crystal & case & theory & remark & quadrupole coupling C_Q of ¹¹⁵In [MHz] \\
\hline
a-InGaZnO4 at a low density of 5.24 g/cm³ & In atom (bonded to 5 O at 2.05 to 2.38 Å), pristine, quenched model 8 & LAK on r2SCAN geometries & such values missed their lab check, which had only other elements; a learned potential made the glass & 142 \\